compound, symmetry, functional, remark, "energy of mixing ΔE_mix (reference states: PdAl2 and PtAl2, both in space group Fm-3m) [meV per atom]"
Pd3PtAl8, Pm-3m, HSE, doubtful: it includes the strain energy of another functional's geometry, 2.218
PdPtAl4, P4/mmm, SCAN+rVV10, -, 1.311